Simulation summary

HSE06 on r²SCAN geometries gives an O atom (bonded to 1 In, 1 Ga and 1 Zn at 1.84 to 2.18 Å) in amorphous InGaZnO4 of low density (4.75 g/cm³) (defect-free, quenched sample 5) (remark: such values missed their lab check; a learned potential made the glass) a ¹⁷O quadrupolar coupling constant C_Q of 4.73 MHz.